DFT results

CaBa3SbTe2Cl (Immm, orthorhombic) / PET-MAD-S 1.6 (machine-learned potential) (remark: doubtful: the cell and its end members may not have kept one structure) / formation energy referenced to the I4/mmm phases of Ba4SbTe2Cl and Ca4SbTe2Cl 43.67 meV/atom
Ca2Ba2SbTe2Cl (I4/mmm, tetragonal) / DFT (r2SCAN) (remark: doubtful: the cell and its end members may not have kept one structure) / formation energy referenced to the I4/mmm phases of Ba4SbTe2Cl and Ca4SbTe2Cl 51.99 meV/atom